DFT results

Task: estimate the rev-vdW-DF2 result for MoWO6 (space group #11) (-2.4% uniaxial strain parallel to [010]).
Answer: longest W–neighbour distance in the first coordination sphere 2.070 Å and average Poisson strain 1.319 %

Q: What does PBE+D3(BJ) give for Mo3WTe8 (space group #6) (pressure: 2 GPa)?
A: The longest W–neighbour distance in the first coordination sphere is 2.851 Å and the relative volume change is -3.435 %.

Q: What does DFT-PBEsol give for W3Mo3B2P2 (space group Amm2) (-2% biaxial strain in the (001) plane)?
A: The longest W–neighbour distance in the first coordination sphere is 3.010 Å and the lattice strain Δd/d_0 of the (001) planes is 1.822 %.

Task: estimate the r2SCAN+D3(BJ) result for MoWNb2Se8 (space group #25) (-1.5% uniaxial strain parallel to [001]).
Answer: longest W–neighbour distance in the first coordination sphere 2.554 Å and average Poisson strain 0.296 %

Q: What does DFT-PBEsol give for W2NbTa (space group #10) (-2% equibiaxial strain in (001))?
A: The longest W–neighbour distance in the first coordination sphere is 2.847 Å and the lattice strain Δd/d_0 of the (001) planes is 2.572 %.

Task: estimate the DFT-PBE result for PdWSi (space group #62) (+2% equibiaxial strain in (001)).
Answer: longest W–neighbour distance in the first coordination sphere 3.241 Å and lattice strain Δd/d_0 of the (001) planes -1.930 %

Task: estimate the DFT-PBEsol result for Co5RhW2 (space group #38) (+2% equibiaxial strain in (100)).
Answer: longest W–neighbour distance in the first coordination sphere 2.715 Å and lattice strain Δd/d_0 of the (100) planes -1.292 %

Q: What does DFT-PBE give for Ni4WTi (space group #12) (+1% equibiaxial strain in (010))?
A: The longest W–neighbour distance in the first coordination sphere is 2.718 Å and the lattice strain Δd/d_0 of the (010) planes is -1.127 %.

Task: estimate the DFT-PBE result for WTaN2 (space group #44).
Answer: longest W–neighbour distance in the first coordination sphere 2.229 Å

Q: What does DFT-PBEsol give for MoWN2 (space group #25) (-2.4% uniaxial strain parallel to [001])?
A: The longest W–neighbour distance in the first coordination sphere is 2.178 Å and the average Poisson strain is 0.594 %.

Task: estimate the DFT-PBEsol result for NiWTi2Si4 (space group #6) (-2.4% equibiaxial strain in (001)).
Answer: longest W–neighbour distance in the first coordination sphere 3.251 Å and lattice strain Δd/d_0 of the (001) planes 3.441 %

Task: estimate the DFT-PBE result for WTi (space group #65) (+2% equibiaxial strain in (010)).
Answer: longest W–neighbour distance in the first coordination sphere 2.802 Å and lattice strain Δd/d_0 of the (010) planes -2.016 %

Q: What does DFT-r2SCAN give for W3C (space group Pnma) (-1.6% biaxial strain in the (010) plane)?
A: The longest W–neighbour distance in the first coordination sphere is 2.210 Å and the lattice strain Δd/d_0 of the (010) planes is 1.593 %.

Task: estimate the DFT-r2SCAN result for MoW2 (space group #69) (+1.5% uniaxial strain parallel to [010]).
Answer: longest W–neighbour distance in the first coordination sphere 2.766 Å and average Poisson strain -0.400 %

Q: What does DFT-r2SCAN give for TiV2W3N6 (space group Imm2) (-3% uniaxial strain along [001])?
A: The longest W–neighbour distance in the first coordination sphere is 2.143 Å and the average Poisson strain is 0.630 %.

Task: estimate the DFT-PBEsol result for Mo5WN6 (space group #12) (+2% uniaxial strain parallel to [010]).
Answer: longest W–neighbour distance in the first coordination sphere 2.156 Å and average Poisson strain -0.502 %